Simulation summary

Compound  Space group  Method  Incompressibility [GPa]
Ag5In  P-62m  SevenNet-0 (machine-learned potential)  86
MoRuNi2  I-4m2  HSE06 hybrid DFT  282
RbCsSc2Se4  P-6m2, hexagonal  DFT (PBEsol)  43
Cs3AuI2  I4/mmm, tetragonal  DFT-LDA  13
InAl4P3As2  R3m, rhombohedral  GFN1-xTB (tight binding)  67
RbBaBi  P4/nmm, tetragonal  PET-OMat-S+D3(BJ) (machine-learned potential)  14
La2AsSe  Pmmn, orthorhombic  r2SCAN meta-GGA  71
Ta2WN3  Cm, monoclinic  PET-OMAD-S (machine-learned potential)  336
SrTaIr  P4/nmm, tetragonal  DFT (PBEsol)  64
ZrAgGe2  P4/nmm, tetragonal  HSE06 hybrid DFT  116
CsSrAs  P4/nmm, tetragonal  DFT (PBEsol)  19
Sr2SbBr  I4_1/amd, tetragonal  optB88-vdW  28
Sc2Pd2CuAu  Amm2, orthorhombic  PET-MAD-S 1.6 (machine-learned potential)  107
CoPd2Al3  P-3m1, trigonal  DFT (PBEsol)  176
Ca2ZrPbO6  R3, rhombohedral  DFT (PBEsol)  136
Sc2In2YN5  R-3m, rhombohedral  DFT (PBEsol)  189
In4AsPSb2  Cm  BEEF-vdW  41
CeTeH  P63/mmc  MACE-MPA-0 (machine-learned potential)  57
V4C3O  Cmmm, orthorhombic  PET-OMAD-S (machine-learned potential)  269
InGa3Sb4  P-43m, cubic  PET-OMat-S+D3(BJ) (machine-learned potential)  47
K2H2Te  C2/c  MACE-MPA-0 (machine-learned potential)  13
HfZr3Ir4As4  P-43m, cubic  PET-OMAD-S (machine-learned potential)  148
ScTiNi2  P4/mmm, tetragonal  DFT (PBEsol)  138
BaNiSn2Ge  I4mm  MACE-MPA-0 (machine-learned potential)  59